hafnium telluride (HfTe₅) in Cmcm, (010)-oriented surface | r2SCAN+rVV10 | E_surf: 0.14 J m-2